CdSnSTe (Cm)
functional: HSE06 hybrid DFT
theoretical band gap: 1.66 eV